BeSe (#186), neutral beryllium-site vacancy (V<sub>Be</sub>), under -3% of biaxial strain in the (0001) plane, 36-atom cell by PBE -> total spin moment per cell 0.000 μ_B, maximum site-projected spin moment 0.000 μ_B